Computed values

orthorhombic Hf₀.₅Zr₀.₅O₂(100) slab supported on non-crystalline SiO₂, O vacancy (charge -2; 1.8 Å into the orthorhombic Hf0.5Zr0.5O2 from the interface; nearest its centre are Zr at 1.8 Å, Hf at 1.8 Å and Zr at 2.1 Å) in a stack
functional: PBEsol on HSE06 geometries
remark: atoms' shifts narrowly missed their lab check; one small model of the interface; the alloy is an ordered stand-in
initial-state Zr 3d BE with the defect minus that without it, for one atom 1.8 Å from the defect center: -0.77 eV
initial-state Hf 4f BE with the defect minus that without it, for one atom 1.8 Å from the defect center: -0.86 eV
initial-state Zr 3d BE with the defect minus that without it, for one atom 2.1 Å from the defect center: -1.26 eV
change in O 1s binding energy on introducing the defect (initial-state model, single atom, lower in value of 2 kinds of site 2.5 Å from the defect centre): -0.23 eV
defect-induced chemical shift of the oxygen 1s binding energy (initial state, one atom, higher-valued of 2 environments at 2.5 Å from the defect centre): 0.02 eV
initial-state O 1s BE with the defect minus that without it, for one atom 2.6 Å from the defect center: -0.10 eV